According to r2SCAN+rVV10, wurtzite CdS (P63mc) has a volumetric mass density of 4.79 g/cm^3, a signed distance to the hull of all other phases (positive above) of -395 meV/atom and a cohesive energy of the solid of 2.99 eV per atom. Experimentally, CdS (P63mc) has a density of 4.82 g/cm³ (hexagonal, 298 K) and a cohesive energy of 131.6 kcal/mol.
According to DFT (r2SCAN), triclinic Pm15BiSe8O48 (P1) has a volumetric mass density of 6.70 g/cm^3 and a signed distance to the hull of all other phases (positive above) of 52 meV/atom.
At the r2SCAN+rVV10 level, tetragonal TiGeO4 (P-421m) shows a volumetric mass density of 5.21 g/cm^3, a signed distance to the hull of all other phases (positive above) of 46 meV/atom and a cohesive energy of the solid of 5.99 eV per atom.
At the r2SCAN+rVV10 level, Sr4Se3S (R-3m) shows a volumetric mass density of 4.35 g/cm^3, a signed distance to the hull of all other phases (positive above) of 4 meV/atom and a cohesive energy of the solid of 4.78 eV per atom.
According to DFT (r2SCAN), Ta5W5Mo2 (C2/m) has a volumetric mass density of 16.80 g/cm^3, a signed distance to the hull of all other phases (positive above) of 28 meV/atom, a cohesive energy of the solid of 7.69 eV per atom and a DOS at the Fermi level of 0.51 per eV per atom.
At the r2SCAN+rVV10 level, hexagonal K6HgS4 (P63mc) shows a volumetric mass density of 2.87 g/cm^3, a signed distance to the hull of all other phases (positive above) of -29 meV/atom and a cohesive energy of the solid of 2.87 eV per atom.
At the DFT (r2SCAN) level, rhombohedral Ag6PdF12 (R-3) shows a volumetric mass density of 5.85 g/cm^3, a signed distance to the hull of all other phases (positive above) of 3 meV/atom, a cohesive energy of the solid of 3.02 eV per atom and a DOS at the Fermi level of 0.42 per eV per atom.
At the DFT (r2SCAN) level, monoclinic La4Ru (C2/m) shows a volumetric mass density of 6.31 g/cm^3, a signed distance to the hull of all other phases (positive above) of 58 meV/atom, a cohesive energy of the solid of 4.59 eV per atom and a DOS at the Fermi level of 1.09 per eV per atom.